initially bare GaAs(110), after adsorbing 3.0 Cl per nm², removal of one surface atom as GaCl(g), 1.35 nm² cell by r2SCAN+rVV10 (remark: not checked against measurements; a rebuilt layer, which a real surface needn't reach; an upper bound) → removal energy (at the easiest site found, with any ligands taken from the surface) 2.74 eV